Rh2CdZn3 in Cmmm was studied in WC, where its electronic DOS in a window of about ±0.2 eV centered on the Fermi energy equals 0.338 states/eV per atom.

Within BLYP, NiFe2Hf3 in P4/mmm, #123 is found to have an electronic DOS in a window of about ±0.2 eV centered on the Fermi energy of 0.835 states/eV per atom.

Within optB88-vdW, InZnPtTi in F-43m, #216 (on the lattice of TiNiZnIn) (remark: doubtful: the average over energy may be far from the value at the Fermi level itself, and can even change the other way) is found to have an electronic DOS in a window of about ±0.2 eV centered on the Fermi energy of 0.555 states/eV per atom.

Within GGA-PBEsol, GaInFeMn in Pmmm, #47 is found to have an electronic DOS in a window of about ±0.2 eV centered on the Fermi energy of 0.777 states/eV per atom, a mean Fermi speed of 3.207 10⁵ m/s, a DOS spin polarization near EF of -49.77 %, a Hill shear modulus of 61.01 GPa, a Young's modulus E in the Hill approximation of 157.9 GPa and a maximum atom-resolved spin moment of 2.787 Bohr magnetons.

ordered Cd0.75Hg0.25O in Pm-3m, #221 was studied in WC, where its electronic DOS in a window of about ±0.2 eV centered on the Fermi energy equals 0.121 states/eV per atom.

GaInYSc in P4mm, #99 (on the lattice of LaYInGa) was studied in WC+SOC, where its electronic DOS in a window of about ±0.2 eV centered on the Fermi energy equals 0.730 states/eV per atom and its mean Fermi speed equals 3.792 10⁵ m/s.

Within LDA, Sn2S3 in C2/m, #12 is found to have an electronic DOS in a window of about ±0.2 eV centered on the Fermi energy of 0.268 states/eV per atom.

Within r²SCAN, Zr3CdN in Pmmm, #47 is found to have an electronic DOS in a window of about ±0.2 eV centered on the Fermi energy of 0.568 states/eV per atom, an isotropically averaged Drude plasma energy of 3.342 eV and a direction-averaged ρλ of 18.18 10⁻¹⁶ Ω m².